Sr2Sc2CAs2 (space group P-6m2), Ag substituting for Sr, 1 in 8; DFT-PBE; electronic DOS in a window of about ±0.4 eV centered on the Fermi energy: 0.362 states/eV per atom
TaZrN (space group P4/nmm), (100) facet, film 4.6 angstroms in thickness; DFT-PBE; work function Φ: 3.55 eV
Ge₇Si₅ (space group P3m1), point defect As_{Ge} (site 6 of 7), 3.57% As doping; LAK (remark: doubtful: the moment doesn't fit the electron count, so bands are partly filled on this k-mesh); total magnetic moment per cell: 0.771 Bohr magnetons; max. atomic spin moment m_s: 0.023 Bohr magnetons
ordered Hg₀.₄Zn₀.₆S₀.₈Se₀.₂ (space group R3m), (112̄0) facet, film 5.9 angstroms in thickness; DFT-HSE06; calculated E_gap: 2.65 eV